DFT results

DFT-r2SCAN run on Sc₃Ti₃N₅ in #11 finished: incompressibility = 205 GPa
r2SCAN+rVV10 run on Ba₂Pt₃(021) surface in #64 finished: WF = 2.0 eV